Simulation summary

* intermetallic Mg₃In₂Pb₃ in Immm: r²SCAN density of states within about 0.2 eV of the Fermi energy 0.406 states/eV per atom
* PbSnHgTe3 in Imm2: r²SCAN density of states within about 0.2 eV of the Fermi energy 0.344 states/eV per atom
* LaFe₂Ge (lanthanum iron germanide) in P6₃/mmc: LAK density of states within about 0.2 eV of the Fermi energy 0.579 states/eV per atom, spin polarisation in the vicinity of the Fermi level -54.19 %, maximum local spin moment 2.703 μ_B
* intermetallic Rh₂CoPtAl₄ in R3̄m, (0001)-plane biaxial strain: +2%, cell clamped out of plane: HSE density of states within about 0.2 eV of the Fermi energy 0.156 states/eV per atom, spin polarisation in the vicinity of the Fermi level 27.16 %, maximum local spin moment 1.715 μ_B
* Sr2Pt2SiGe5 in Amm2: GGA-PBEsol density of states within about 0.2 eV of the Fermi energy 0.316 states/eV per atom
* CeTeF in P6₃/mmc: r²SCAN density of states within about 0.2 eV of the Fermi energy 1.826 states/eV per atom, spin polarisation in the vicinity of the Fermi level 100 %, maximum local spin moment 0.987 μ_B
* Ba₂RuPbS₆ (barium ruthenium lead sulfide) in P4/mmm, at a pressure of 2 GPa: mBEEF density of states within about 0.2 eV of the Fermi energy 0.378 states/eV per atom, maximum local spin moment 1.995 μ_B
* Ca₂AuC (calcium gold carbide) in Cmcm: GGA-PBEsol density of states within about 0.2 eV of the Fermi energy 0.640 states/eV per atom
* AuSbTe₂ in Cmmm: WC density of states within about 0.2 eV of the Fermi energy 0.469 states/eV per atom, isotropic shear modulus μ (Hill approximation) 24.52 GPa, VRH-averaged elastic modulus E 66.58 GPa, Poisson's ratio (Voigt–Reuss–Hill average) 0.357, polycrystalline P-wave velocity 3.503 km/s, v_t (polycrystal) 1.650 km/s
* ZnPbTi₄N₂ (zinc lead titanium nitride) in P6̄m2, biaxially strained by +0.8% in the (0001) plane: GGA-PBEsol density of states within about 0.2 eV of the Fermi energy 0.591 states/eV per atom, elastic strain energy 1.351 meV atom⁻¹, average of the two in-plane principal stresses (tension taken as positive) 2.064 GPa
* Sn₂Ge₃C in P3m1: r2SCAN+SOC density of states within about 0.2 eV of the Fermi energy 0.082 states/eV per atom
* intermetallic Ta₂W₃Mo₂ in R3̄m, (0001)-plane biaxial strain: +2%, cell clamped out of plane: HSE density of states within about 0.2 eV of the Fermi energy 0.345 states/eV per atom, elastic strain energy 24.86 meV atom⁻¹, average of the two in-plane principal stresses (tension taken as positive) 11.65 GPa
* Sc₄SnGeSe₂ in P2/m: LDA density of states within about 0.2 eV of the Fermi energy 0.321 states/eV per atom
* SrMg2Hg2 in I4/mmm, +2.4% biaxial strain in the (100) plane: WC (remark: doubtful: the k-mesh, or the interpolation on it, may be too coarse) density of states within about 0.2 eV of the Fermi energy 0.559 states/eV per atom
* In₃GaAs₃P in P4/mmm, biaxially strained by +2.4% in the (001) plane: GGA-PBEsol density of states within about 0.2 eV of the Fermi energy 0.573 states/eV per atom, elastic strain energy 12.35 meV atom⁻¹, average of the two in-plane principal stresses (tension taken as positive) 3.715 GPa
* ScNb₃C₂P₂ in P3m1: HSE density of states within about 0.2 eV of the Fermi energy 0.194 states/eV per atom